First-principles data

With mBEEF, we obtain for the (10-11) surface of Ir4Rh (R-3m) (4.7 Å thick layer) (remark: doubtful: it includes the strain energy of another functional's geometry) a surface energy σ of 3.0 J m⁻².
With DFT (PBEsol), we obtain for the (010) surface of TiAl5 (C2/m) (17.1 Å thick layer) a work function Φ of 4.0 eV.